o-HfO2 [Pca21, orthorhombic], C incorporated on the O sublattice (C_O), on O bonded to 4 Hf at 2.18 Å on average, magnetization 1 μB per cell at charge +3 and 0 μB per cell at charge +2
functional: HSE06
remark: it has rearranged away from the named sites; such values missed their lab check
reorganisation energy λ for q = +3, starting at the q = +2 equilibrium geometry: 1.21 eV
Huang–Rhys factor on the q = +3 potential energy surface, starting from the q = +2 structure: 34
ħω_eff, charge state q = +3, along the +3/+2 configuration coordinate: 30 meV
reorganisation energy λ for q = +2, starting at the q = +3 equilibrium geometry: 1.16 eV
Huang–Rhys factor on the q = +2 potential energy surface, starting from the q = +3 structure: 34
ħω_eff, charge state q = +2, along the +3/+2 configuration coordinate: 29 meV

4H-SiC [P63mc], F on C's site next to a vacancy of C, on the quasi-cubic site of C and the quasi-cubic site of C, net spin 1 μB at charge 0 and 0 μB at charge -1
functional: DD-r2SCAN
remark: such values missed their lab check
reorganisation energy λ for q = 0, starting at the q = -1 equilibrium geometry: 0.71 eV
reorganisation energy λ for q = -1, starting at the q = 0 equilibrium geometry: 0.63 eV

alpha-Al2O3 [R-3c], Ga on Al's site next to interstitial H, net spin 0 μB at charge +1 and 1 μB at charge 0, in a metastable form at charge +1
functional: DD-r2SCAN
remark: one charge is never the lowest (negative U); from an extrapolated curve; such values missed their lab check
reorganisation energy λ for q = 0, starting at the q = +1 equilibrium geometry: 4.30 eV

beta-Ga2O3 [C2/m], Sn on Ga's site next to a vacancy of O, on the Ga site with 4 O neighbours at a mean 1.84 Å and the O site with 3 Ga neighbours at a mean 1.91 Å, net spin 1 μB at charge +2 and 0 μB at charge +1, in a metastable form at charge +2
functional: DD-r2SCAN
remark: one charge is never the lowest (negative U); the pair isn't bound at some charges; such values missed their lab check
reorganisation energy λ for q = +2, starting at the q = +1 equilibrium geometry: 1.03 eV
Huang–Rhys factor on the q = +2 potential energy surface, starting from the q = +1 structure: 35
ħω_eff, charge state q = +2, along the +2/+1 configuration coordinate: 23 meV
reorganisation energy λ for q = +1, starting at the q = +2 equilibrium geometry: 1.12 eV
Huang–Rhys factor on the q = +1 potential energy surface, starting from the q = +2 structure: 36
ħω_eff, charge state q = +1, along the +2/+1 configuration coordinate: 25 meV